| Crystal | Symmetry | Method | Volume [Å³ per atom] |
|---|---|---|---|
| FeSi | Pm-3m | r²SCAN | 10.1 |